InLaMgSc in No. 216 | r²SCAN | colour parameter L* 79 | colour parameter a* 5 | colour coordinate b* 0.00 | C* 5